DFT results

Tl2HgGeTe4 (I-42m); derived from perturbation theory for the dielectric response (r2SCAN); ⟨Z*⟩(Tl): 2.50 e; maximum refractive index n over all polarization directions: 3.89